First-principles data

When Cd₂KRbCl₄Br₂ (space group I4/mmm) is calculated with PET-MAD-S 1.6 (machine-learned potential) (remark: doubtful: the cell and its end members may not have kept one structure), the enthalpy of mixing ΔH_mix from the P4/mmm end members KCdCl₂Br and RbCdCl₂Br is 0.128 meV atom⁻¹.